DFT results

SiH2Cl adsorbed on the Rh (111) facet by r²SCAN+rVV10//rev-vdW-DF2 (remark: the same calculation in rev-vdW-DF2 missed its lab check; some starts fell apart, so it may be short-lived; the slab's lower magnetic state isn't used) → E_form (ref. SiH4(g), HCl(g), H2(g)) -2.53 eV
Ir(CH2CHCH2)(CO)3* + H* → Ir(CO)3* + CH3CHCH2* step on the (111) surface of Ir by RPBE//rev-vdW-DF2 (remark: a bond is so stretched that an adsorbate may be little more than its pieces; a ligand is bound by another atom than usual; the saddle is only one stage's, and another may be higher; a lower path, on which other bonds change too, may exist; the barrier may be far too high, as the path may not begin at the reactant's lowest pose; DFT didn't follow the whole path) → transition-state energy relative to the separately adsorbed reactants 1.63 eV